DFT results

Within r2SCAN meta-GGA, Zn→Ni substitution (Zn in place of Ni) at the Σ3 (112)[1$\bar{1}$0] symmetric tilt GB in CsCl-structure NiAl (substitutional at the most open Ni site, one solute per 0.80 nm²) (remark: not checked against measurements) is found to have an E$_{seg}$ relative to a substitutional site in bulk NiAl (negative if bound) of -0.08 eV.
Mn substituting for Ni at the coincidence interface of NiAl(110) with O-terminated α-quartz SiO2(0001) (one solute atom per 1.74 nm², matched at 15:8 surface cells, rotated by 30°, SiO2 strained by 2.9% and 0.8%) was studied in r2SCAN meta-GGA (remark: not checked against measurements; an idealized interface, with no sites tried inside the SiO2; the partner has distorted), where its E$_{seg}$ at the most stable segregation site, relative to a substitutional site in bulk NiAl (negative if bound) equals -1.55 eV.
Within r2SCAN meta-GGA, substitutional Cl on Al sites at the NiAl(110)/3C-SiC(111) interface (Si-terminated SiC) (most open Al site substituted (one solute per 1.16 nm²), 10:14 commensurate cells, misorientation 10.9°, SiC strains 1.4% and -0.6%) (remark: not checked against measurements; an idealized interface, with no sites tried inside the SiC) is found to have an E$_{seg}$ relative to a substitutional site in bulk NiAl (negative if bound) of -2.84 eV.
S substituting for Ni at the coincidence interface of NiAl(110) with bcc Ta(110) (substitutional Ni site, distance to interface 0.5 Å, area per solute atom 0.70 nm², surface unit cell ratio 2:3, rotation angle 0°, Ta strain 0.1% and 0.1%) was studied in r2SCAN meta-GGA (remark: not checked against measurements; an idealized interface, with no sites tried inside the Ta), where its E$_{seg}$ relative to a substitutional site in bulk NiAl (negative if bound) equals -1.36 eV.
Al substituting for Ni at the metastable form of the coincidence interface of NiAl(110) with N-terminated wurtzite AlN(000-1) (substituting on the most compressed Ni site, one antisite atom per 0.93 nm², matched at 8:11 surface cells, rotated by 12.4°, AlN strained by 3.7% and -2.7%) was studied in r2SCAN meta-GGA (remark: not checked against measurements; an idealized interface, with no sites tried inside the AlN; the clean interface may be only metastable), where its E$_{seg}$ relative to a substitutional site in bulk NiAl (negative if bound) equals -0.21 eV.
Within r2SCAN meta-GGA, Si substituting for Al at the coincidence interface of NiAl(110) with Ta-terminated WC-type TaN(0001) (substituting on the most open Al site, one solute atom per 1.51 nm², matched at 13:20 surface cells, rotated by 16.1°, TaN strained by 1.5% and -0.6%) (remark: not checked against measurements; an idealized interface, with no sites tried inside the TaN) is found to have an E$_{seg}$ relative to a substitutional site in bulk NiAl (negative if bound) of -0.27 eV.
Within r2SCAN+rVV10, Cl substituting for Ni at the coincidence interface of NiAl(110) with two sheets of graphene (substituting on the most open Ni site, one solute atom per 1.04 nm², matched at 9:20 surface cells, rotated by 30°, graphene strained by 0.8% and -1.2%) (remark: not checked against measurements; an idealized interface, with no sites tried inside the graphene; the solute relaxes over 1 Å off that site) is found to have an E$_{seg}$ relative to a substitutional site in bulk NiAl (negative if bound) of -4.30 eV.
Within DFT (PBEsol), P substituting for Al at the coincidence interface of NiAl(110) with Ru(0001) (one solute atom per 0.93 nm², matched at 8:15 surface cells, rotated by 30°, Ru strained by -0.2% and -2.2%) (remark: not checked against measurements; an idealized interface, with no sites tried inside the Ru) is found to have an E$_{seg}$ at the most stable segregation site, relative to a substitutional site in bulk NiAl (negative if bound) of -0.58 eV.